Calculated properties

Calculations on Zr substituting for Ni in amorphous Ni50Zr50 (avg. over sites) with r2SCAN meta-GGA (remark: not checked against measurements; a learned potential made the glass; only 1 site gave a value; sites were chosen for an easy hop of the host's atom) yield a binding energy to a neighboring Ni vacancy (positive = attractive) of 0.09 eV and a vacancy exchange barrier with a neighboring Ni vacancy of 0.06 eV.
With binary-encounter-Bethe (BEB) theory on G0W0 levels//ωB97X-D3(BJ), we obtain for gaseous TeBr4 (name: tellurium tetrabromide) (remark: not checked against measurements) a total electron-impact ionization cross section at 10 eV of 0.0718 Å², a total electron-impact ionization cross section at 12 eV of 1.67 Å², a total electron-impact ionization cross section at 15 eV of 5.62 Å², a total electron-impact ionization cross section at 20 eV of 11.4 Å², a total electron-impact ionization cross section at 30 eV of 18.2 Å² and a total electron-impact ionization cross section at 50 eV of 22.3 Å².
With PBEsol (partly with r2SCAN force constants) + T-matrix, we obtain for Na on Si's site in 4H-SiC [P63mc] (4H polytype, quasi-cubic (k) Si site, neutral, 3 unpaired electrons) (remark: not checked against measurements; leaves out scattering by the defect's spin or reorientation; the change in the bonds probably reaches beyond the atoms calculated; from a small supercell, whose images affect the defect strongly) a lowest phonon resonance frequency (sharp or broad resonance) in the scattering phase shifts of 4.9 THz.
With PBEsol ΔSCF on r2SCAN+rVV10 geometries, we obtain for a surface O atom (bonded to H and Zr; accepting an H bond from O; 0.4 Å above the adsorbate-free surface's top heavy atom) beside intact adsorbed 1,3-dimethylimidazol-2-ylidene on hydroxylated monoclinic ZrO2(-111) surface (4.5 bridging OH/nm²) (0.75 nm⁻² coverage) (remark: its lab check passed, but had no case like this; a bond of the surface opens) an O 1s binding energy (referenced to the vacuum level of the adsorbate-free surface, calibrated to one measured line) of 535.44 eV and a ΔE_B(O 1s) relative to the substrate line of 0.62 eV.
With DFT (PBEsol), we obtain for the band of the symmetric C-H stretch of CH3 bonded to Si (one mode per cell) at the reacting site after the step SiHMe3 → SiMe3* + H* on clean Mo(110) surface (simulation cell of 1.1 nm²) (remark: not checked against measurements; the product may have lower forms) a surface-normal component of the infrared intensity per cell of 7.0 km/mol.
With r2SCAN+rVV10, we obtain for a C atom (in C6H14O2Ti; bonded to H, O and 2 C; C-O 1.45 Å, C-C 1.52 Å) of the adsorbed product of the step O-H* + O-Ti(OiPr)3* → (O)2Ti(OiPr)2* + iPrOH (earlier: Ti(OiPr)4 binds at O-H and loses OiPr as iPrOH) on hydroxyl-covered monoclinic HfO2(-111) with OH densities of 2.3 nm⁻² (terminal) and 2.3 nm⁻² (bridging) (0.76 nm⁻² coverage) (remark: the product may have lower forms) a d_C-H of 1.10 Å and a height above the topmost non-hydrogen atom of the adsorbate-free surface of 1.3 Å.
With r2SCAN meta-GGA, we obtain for an In atom (bonded to 5 O; 2.56 Å from the defect) at interstitial H (charge +1; as a hydroxyl; nearest metals In at 2.5 Å, In at 2.6 Å, In at 2.7 Å, Ga at 2.7 Å and Zn at 3.0 Å) in amorphous In-Ga-Zn-O (In:Ga:Zn = 5:1:6) (remark: such values missed their lab check, which had only other elements; a learned potential made the glass) a ¹¹⁵In NQCC (C_Q) of 168 MHz and an asymmetry parameter η of the electric field gradient tensor of 0.77.
With r2SCAN ΔSCF on r2SCAN+rVV10 geometries, we obtain for a C atom (in C6H18HfN3; bonded to 3 H and N; C-N 1.44 Å) of the adsorbed product of the step Hf(NMe2)4 → Hf(NMe2)3* + NMe2* on clean Ru(0001) surface (0.99 nm⁻² coverage) (remark: not checked against measurements; the product may have lower forms) an initial-state part of the C 1s shift (relative to C bonded to 3 H and N in gaseous Hf(NMe2)4, a mean over 8 such atoms, after adding the adsorbate-free surface's work function) of 1.53 eV.
With ωB97X-D3(BJ), we obtain for gaseous SiHFI2 a total dipole moment of 0.94 D.
Calculations on the elementary step *CH2CHCHC → *CHCHCHC + *H on tetragonal-phase MoSi2(110) with mixed Mo/Si termination with RPBE//rev-vdW-DF2 yield an energy barrier for the surface reaction from the adsorbed initial state of 0.86 eV.
With DD-r2SCAN, we obtain for Zr on Si's site next to a vacancy of Si in α-quartz SiO2 [P3221] (net spin 1 μB at charge -1 and 0 μB at charge -2) (remark: the same atoms are lower as another defect; it has rearranged away from the named sites) a (1−/2−) double acceptor level above the valence band of 6.11 eV and a (1−/2−) double acceptor level below the conduction band of 4.47 eV.
Calculations on gaseous Al(OH)3 with ωB97X-D3(BJ) yield a total dipole moment of 0.00 D.